- Sn1 Yb1 Zn1 (space group P6₃mc, hexagonal), (10-10) surface plane, 11.9 Å thick film: DFT (r2SCAN) (remark: doubtful) density of states within about 0.2 eV of the Fermi level 2.843 states/eV per atom
- Ti4Fe5Ga (space group P4/mmm), (101) surface, 11.4 Å film: r2SCAN+rVV10 (remark: doubtful: the run may have ended in a false, metastable or unconverged electronic or spin state) density of states within about 0.2 eV of the Fermi level 0.587 states/eV per atom, spin polarisation near the Fermi level -22.07 %
- NaO3 (space group Imm2), (010) surface, 8.1 Å film: DFT (r2SCAN) density of states within about 0.2 eV of the Fermi level 0.353 states/eV per atom
- MgYAu2 (space group P4/mmm), (110) surface, 9.6 Å film: DFT (PBEsol) (remark: doubtful) density of states within about 0.2 eV of the Fermi level 0.635 states/eV per atom
- Au1 Ca1 La1 Pd1 (space group F-43m, cubic), (110) surface plane, 5.1 Å thick film: DFT (r2SCAN) density of states within about 0.2 eV of the Fermi level 0.773 states/eV per atom
- Ta2MoFe (space group Fm-3m): r2SCAN+rVV10 density of states within about 0.2 eV of the Fermi level 0.326 states/eV per atom
- ordered Zr₀.₅Ti₀.₅MoC₂ (space group C2/m, monoclinic): HISS density of states within about 0.2 eV of the Fermi level 0.227 states/eV per atom
- Cu1 Nb2 (space group P4/nmm, tetragonal): vdW-DF-cx density of states within about 0.2 eV of the Fermi level 0.784 states/eV per atom
- Cr1 Ta4, (100) slab, ≈7-Å-thick layer, film plane {210} in the underlying cubic frame: SCAN+rVV10 density of states within about 0.2 eV of the Fermi level 1.087 states/eV per atom
- Ag1 In1 Sr1 Zn2 (space group Imm2, orthorhombic), (100) surface plane, 8.6 Å thick film: DFT (r2SCAN) density of states within about 0.2 eV of the Fermi level 0.535 states/eV per atom
- Fe1 Rh2 Ti3 (space group P4/mmm, tetragonal), (110) surface plane, 4.1 Å thick film: r2SCAN+rVV10 (remark: doubtful) density of states within about 0.2 eV of the Fermi level 0.744 states/eV per atom
- Ag1 Ba1 Ga3 (space group I4mm, tetragonal): DFT (r2SCAN) density of states within about 0.2 eV of the Fermi level 0.399 states/eV per atom